Simulation summary

Formula	Space group	System	Functional	Remark	Result
HgMn3SeTe3	P3m1	-	HSE06 hybrid DFT	not the ground state	maximum atom-resolved spin moment 4.691 μ_B
TiTaMoIr	F-43m	-	PET-OMat-S (machine-learned potential)	-	formation energy from the elements -0.6 eV atom⁻¹
MgCuGa	I4mm	on the lattice of MgPdGa	DFT-LDA	-	D(E) averaged from about 0.2 eV below to about 0.2 eV above EF 0.334 states/eV per atom; mean carrier speed at the Fermi energy 9.369 10⁵ m/s
HfMoGe	Pnma	uniaxial strain ε = +0.5% along [010]	HSE06 hybrid DFT	-	calculated band gap 0.0 eV